Calculated properties

crystal	symmetry	functional	refractive index	birefringence
RbGaO<sub>2</sub>	Pbca	r²SCAN, of the electrons alone, at long wavelengths	1.746	0.006
Li3PS4	Cm	r²SCAN, of the electrons alone, at long wavelengths	1.993	0.046
Cs2LuCuBr6	Fm-3m	r²SCAN, of the electrons alone	1.912	0.000
Na<sub>3</sub>(SeO<sub>3</sub>)F	R3m	r²SCAN, of the electrons alone, at long wavelengths	1.601	0.074
CsYO<sub>2</sub>	P6<sub>3</sub>/mmc	r²SCAN, of the electrons alone, at long wavelengths	1.953	0.043
ScNbO<sub>4</sub>	I4<sub>1</sub>/amd	r²SCAN, of the electrons alone, at long wavelengths	2.087	0.081
AuScS2	R-3m	r²SCAN, of the electrons alone	2.674	0.383
KMgCl3	P4/mbm	r²SCAN, of the electrons alone, at long wavelengths	1.634	0.003
ZnAu(CN)<sub>3</sub>	Aem2	r²SCAN, of the electrons alone, at long wavelengths	1.678	0.155
NaAsF<sub>6</sub>	I4/m	r²SCAN, of the electrons alone, at long wavelengths	1.317	0.002
LiMnO4	Cmcm	r²SCAN, of the electrons alone	1.894	0.071
PbBi2S4	R-3m	PBEsol, of the electrons alone, at long wavelengths	3.821	0.733
LiZr<sub>2</sub>N<sub>3</sub>	C2/m	r²SCAN, of the electrons alone, at long wavelengths	3.036	0.104
alpha-TiNBr	Pmmn	r²SCAN, of the electrons alone, at long wavelengths	2.719	1.076
In<sub>2</sub>GaAlP<sub>4</sub>	I-4	r²SCAN, of the electrons alone, at long wavelengths	2.992	0.030
Sr<sub>3</sub>Cu<sub>2</sub>Sc<sub>2</sub>O<sub>5</sub>S<sub>2</sub>	I4/mmm	r²SCAN, of the electrons alone, at long wavelengths	2.258	0.133
Bi<sub>2</sub>O<sub>2</sub>Se	P-3	r²SCAN, of the electrons alone, at long wavelengths	3.017	0.160
TaO<sub>2</sub>(OCN)	P2<sub>1</sub>	r²SCAN, of the electrons alone	1.892	0.287
Na6ZrO5	I4mm	r²SCAN, of the electrons alone, at long wavelengths	1.717	0.027
ZnPt(CN)<sub>4</sub>	P-42m	r²SCAN, of the electrons alone, at long wavelengths	1.804	0.117
K2MgSnI6	P312	r²SCAN, of the electrons alone, at long wavelengths	1.975	0.178
AgAuS	Cmcm	r²SCAN, of the electrons alone, at long wavelengths	2.964	0.171
Cs<sub>2</sub>W<sub>2</sub>O<sub>7</sub>	P-3m1	r²SCAN, of the electrons alone, at long wavelengths	1.520	0.048
Dy<sub>3</sub>WO<sub>6</sub>(BO<sub>3</sub>)	P6<sub>3</sub>	r²SCAN, of the electrons alone, at long wavelengths	2.030	0.029